BeCN₂ (P2₁/c, #14)
functional: HSE06
computed band gap Eg: 2.75 eV

CdCuInMgSe₄ (Pc, #7)
functional: r2SCAN+rVV10
computed direct gap Eg^dir: 0.78 eV